{"compound": "monoclinic IrMoNi", "space_group": "P21/m, No. 11", "method": "r2SCAN", "shortest distance from Ni to its first shell of neighbours [Å]": 2.584, "longest distance from Ni to its first shell of neighbours [Å]": 2.776}
{"compound": "monoclinic Cu6Ni", "space_group": "C2/m, No. 12", "method": "r2SCAN", "shortest distance from Ni to its first shell of neighbours [Å]": 2.493, "longest distance from Ni to its first shell of neighbours [Å]": 2.525}
{"compound": "monoclinic Bi3NiPt", "space_group": "P21/m, No. 11", "method": "r2SCAN", "shortest distance from Ni to its first shell of neighbours [Å]": 2.586, "longest distance from Ni to its first shell of neighbours [Å]": 2.876}